crystal & space group & case & method & remark & result \\
\hline
CaIn2SnO6 & R3 & +1.5% biaxial strain in the (10-10) plane, other dimensions held & r²SCAN & - & total (electronic + ionic) dielectric constant 12.1 \\
Pt4S3O & I-42m & - & PBEsol & - & bulk modulus B 156 GPa \\
cubic RhIrY₂ & Fm-3m & - & HSEsol+SOC & - & D(E) averaged from about 0.2 eV below to about 0.2 eV above EF 0.277 states/eV per atom; ⟨vF⟩ 4.749 10⁵ m/s \\
tetragonal Pt₂Co₂Y₄BC & I4/mmm & - & HSE06 & - & D(E) averaged from about 0.4 eV below to about 0.4 eV above EF 0.395 states/eV per atom; highest Γ-point phonon frequency of the simulation cell 823.0 cm-1 \\
Pd6Ge2Si & P-62m & - & MACE-MPA-0 (machine-learned potential) & - & C44 73.78 GPa; Poisson's ratio (Hill) 0.357; vL (polycrystal) 4.784 km s⁻¹; transverse wave speed cT in a polycrystalline solid 2.253 km s⁻¹; Debye temperature ΘD from the average sound velocity 305.6 K \\
LuFClI & R3m & - & SG4 & - & computed bandgap 2.88 eV \\
tetragonal RhIrBaP₂ & I-4m2 & - & r²SCAN & doubtful & bulk resistivity × MFP, c direction 17.13 10⁻¹⁶ Ω m² \\
rhombohedral Pb₃Sb₂S₄Te₂ & R-3m & - & r²SCAN+rVV10 & - & V/N 27.9 Å^3/atom \\